Crystal	Space group	Case	Functional	Remark	Result
W2AgCuAl8	P312	Ta substituting for W (next to 9 Al and 3 Cu), 1 in 6	DFT-PBEsol	-	density of states within about 0.4 eV of the Fermi level 0.514 states/eV per atom
InGaS2	P21/m	(100) surface, 12.7 Å film	DFT-HSE06	-	electron affinity 3.80 eV
ferroelectric RbH2PO4	Fdd2	S substituting for O (next to 1 H and 1 P), 1 in 16	DFT-r2SCAN	-	substitution energy 3.10 eV
gamma-TiAl	P4/mmm, tetragonal	Al-site As (As(Al)), with 6.25% arsenic	DFT-PBEsol	-	density of states within about 0.4 eV of the Fermi level 0.839 states/eV per atom
Cr₇Se₈	C2/m, monoclinic	Se-site Te (Te(Se)) (site 1 of 3), 1 out of 16	DFT-r2SCAN	doubtful: it includes the strain energy of another functional's geometry	substitution energy 1.22 eV
Ta₅Ru₆Cu (001) surface	Immm, orthorhombic	6.6 Å thick film	PET-OMat-S (machine-learned potential)	-	surface energy 2.44 J/m2
InSb3Te6	Pm	-	r²SCAN+D3(BJ)	-	density 6.389 g/cm³; mean distance to the nearest neighbour 2.984 Å; lattice constant a 7.370 Å; lattice constant b 4.284 Å; lattice constant c 10.51 Å; β of the conventional cell 102.7 °
PtPd₆Ag	Fm3̄m, cubic	Pd-site Fe (Fe(Pd)), 1 out of 24	DFT-r2SCAN	doubtful: the cells may be in different spin or electronic states, so their differences needn't come from the stated change	substitution energy -0.87 eV
MgSn₂As₂	-	(112̄0) surface slab, about 8 Å thick, orientation given in the ordered crystal's axes, with lead in place of the outermost tin	DFT-PBEsol	-	mean distance to the nearest neighbour 2.696 Å; height between the outermost atoms 6.433 Å; distance from a replaced site to the nearest atom of the rest of the film 2.797 Å
Ta₄AlC₃	P6₃/mmc, hexagonal	Al-site Ag (Ag(Al)), with 16.7% silver	DFT-r2SCAN	-	lattice constant a 3.123 Å; lattice constant c 24.28 Å; mean distance from the doped site to its 12 nearest neighbours 3.021 Å; change in volume per atom 0.327 %
Ba₃TaNbCrO₉	P3m1, trigonal	-	DFT-r2SCAN	doubtful: the cell and its end members may not have kept one structure	energy of mixing from Ba3Ta2CrO9 and Ba3Nb2CrO9 in the P-3m1 structure -4.279 meV/atom
IrPTe	Pca2₁, orthorhombic	P-site Se (Se(P)), 1 out of 8	MS1	-	calculated widest gap near the Fermi level 0.649 eV; calculated gap between filled and empty levels 0.000 eV
HfTi₂O (100) surface	Cmmm, orthorhombic	4.6 Å thick film	r²SCAN+D3(BJ)	-	density of states within about 0.2 eV of the Fermi level 0.939 states/eV per atom
Cr	Im-3m	Co substituting for Cr, 6.25% Co	DFT-PBEsol	doubtful	density of states within about 0.4 eV of the Fermi level 0.835 states/eV per atom; spin polarisation near the Fermi level 13.37 %; net spin moment of the cell 2.381 μB; largest spin moment on one atom 0.972 μB
MgGa2Se2Te2	P1	neutral Te vacancy (site 2 of 2), 35-atom cell, from the pure elements	PET-OMat-S+D3(BJ) (machine-learned potential)	-	formation energy 2.10 eV
YNi4Zn8	C2/m	neutral N interstitial, 26-atom cell	DFT-HSE06	-	density of states within about 0.4 eV of the Fermi level 0.307 states/eV per atom
zinc-blende ZnS	-	Zn-site Mg (Mg(Zn)), 1 out of 16	vdW-DF-C09	doubtful: it includes the strain energy of another functional's geometry	substitution energy -1.24 eV
La₃Pd₂NiSn₃ (101̄0) surface	P6̄2m, hexagonal	19.7 Å thick film	DFT-r2SCAN	-	mean distance to the nearest neighbour 2.888 Å; distance between the film's outermost nuclei 18.42 Å; shortest distance between two atoms 2.716 Å
Ba₅Se₄Te	Immm, orthorhombic	-	DFT-PBEsol	-	bulk modulus 38 GPa
Zr₅TiPt₄Ni₂	Pm, monoclinic	-	DFT-r2SCAN	doubtful: the cell and its end members may not have kept one structure	energy of mixing from Ti3Pt2Ni and Zr3Pt2Ni in the P21/m structure 7.909 meV/atom
CaMgP	I4/mmm, tetragonal	-	DFT-PBEsol	-	elastic constant C44 42.85 GPa; Poisson's ratio (Hill average) 0.188; longitudinal speed of sound in a polycrystal 6.900 km/s; transverse speed of sound in a polycrystal 4.278 km/s; elastic Debye temperature 511.0 K
Nb₃Mo	Fm3̄m, cubic	Mo-site vanadium, 1 out of 8	DFT-HSE06	-	substitution energy 0.46 eV
LaScTa₂O₈	P2, monoclinic	-	DFT-HSE06	-	calculated band gap 5.61 eV
MgZr₃N	Cmcm, orthorhombic	-	DFT-r2SCAN	-	lattice constant a 3.322 Å; lattice constant b 12.18 Å; lattice constant c 9.233 Å